crystal; case; functional; mean separation of the defect's carbon atom from 3 neighbouring nitrogen atoms [Å]; mean separation of the defect's silicon atom from 3 neighbouring nitrogen atoms [Å]
c-BN; complex formed by a Si-on-B substitution and a C-on-B substitution (Si(B)–C(B)), Cs-symmetric defect, net charge 0; RPBE at r²SCAN's lattice; 1.498; 1.700